Simulation summary

TPSS gives orthorhombic BiIn₂IrO₈ in Cmmm a density of states within about 0.4 eV of the Fermi level of 0.397 states/eV per atom and a largest spin moment on one atom of 0.000 μB.
DFT (LDA) predicts that tetragonal NiPt₂Cr in I4̄m2 (remark: doubtful: it includes the strain energy of another functional's geometry) has an energy of formation of -0.14 eV/atom.
PET-MAD-S 1.6 (machine-learned potential) gives trigonal InScPo₂ in P3̄m1 an energy of formation of -0.73 eV/atom.
DFT-r2SCAN gives TlGaF6 in R-3 an elastic constant C33 of 84.05 GPa, an elastic constant C44 of 45.17 GPa, a Poisson's ratio (Hill average) of 0.211, a longitudinal speed of sound in a polycrystal of 3.331 km/s, a transverse speed of sound in a polycrystal of 2.017 km/s and an elastic Debye temperature of 280.3 K.